[r2SCAN] tetragonal Au4Cu2La (space group P42/ncm): volume = 18.3 Å³ per atom
[r2SCAN] hexagonal Ir4PbTe3 (space group P63/mmc): density = 13.83 g/cm³, energy above competing phases = 346 meV/atom, cohesive energy = 4.68 eV/atom, states at Fermi level = 0.52 per eV per atom
[r²SCAN+rVV10] Hg2ZnS3 (space group P212121): density = 6.73 g/cm³, energy above competing phases = 105 meV/atom, cohesive energy = 2.45 eV/atom
[r²SCAN+rVV10] orthorhombic InTeZn (space group Amm2): density = 6.18 g/cm³, energy above competing phases = 20 meV/atom, cohesive energy = 2.61 eV/atom, states at Fermi level = 0.15 per eV per atom
[r2SCAN] orthorhombic CoPd (space group Cmcm): energy of formation = 0.03 eV per atom
[r²SCAN+rVV10] HgZn3Se3S (space group Cm): net moment = 0.00 μB per atom
[r2SCAN] Ti2CrGa5 (space group P4/mmm), (112) surface: work function = 4.43 eV
[r2SCAN] monoclinic AlN6Ta3 (space group Cm): theoretical band gap = 2.19 eV
[HSE06] trigonal As2BeO6 (space group P-31m): volume = 8.7 Å³ per atom
[r2SCAN] monoclinic AlCdF7Sr (space group P2/c): net moment = 0.00 μB per atom
[r²SCAN+rVV10] trigonal Co3NiS4 (space group P-3m1): density = 5.71 g/cm³, cohesive energy = 4.43 eV/atom, states at Fermi level = 0.385 per eV per atom
[r2SCAN] MnGaAs2 (space group I-42d): volume = 23.1 Å³ per atom